First-principles data

formula & symmetry & case & method & remark & result \\
\hline
HfAl & Cmcm & Hf on Al's site paired with one Al vacancy & RPBE & not checked against measurements & binding energy (positive if they attract) (Al vacancy and Hf on Al's site) 0.22 eV \\
the gas-phase reaction Ge(OMe)4 → Ge(OMe)3 + OMe & - & - & a collision-limit estimate on PBE0-D3(BJ) & not checked against measurements & log10 of an upper bound on the high-pressure rate constant in s⁻¹ (200 °C) -19.3; log10 of an upper bound on the high-pressure rate constant in s⁻¹ (300 °C) -12.5; log10 of an upper bound on the high-pressure rate constant in s⁻¹ (400 °C) -7.8 \\
gas-phase reaction Zr(NMe2) → Zr + NMe2 & - & - & a collision-limit estimate on r2SCAN-D4//PBE0-D3(BJ) & not checked against measurements; a ground state's spin is unsure; spin-orbit coupling is treated only roughly & log10 of an upper bound on the high-pressure rate constant in s⁻¹ (200 °C) -19.4; log10 of an upper bound on the high-pressure rate constant in s⁻¹ (300 °C) -13.1; log10 of an upper bound on the high-pressure rate constant in s⁻¹ (400 °C) -8.6 \\
compacted SiO₂ glass & - & one NH3 molecule & transition-state theory on PBE0-D3(BJ) on r2SCAN+rVV10 geometries & not checked against measurements; the glass is a bond-switching model; uncertain by an order of magnitude or more; a real film may be far more permeable; in some cells a lower path may be missing, or one of the path's saddles is unconfirmed, so the barrier may be too low & log10 of the permeability in mol/(m s Pa) (dilute gas, 200 °C, median over 5 cells) -28.0; log10 of the permeability in mol/(m s Pa) (dilute gas, 400 °C, median over 5 cells) -24.5; log10 of the permeability in mol/(m s Pa) (dilute gas, 900 °C, median over 5 cells) -20.9 \\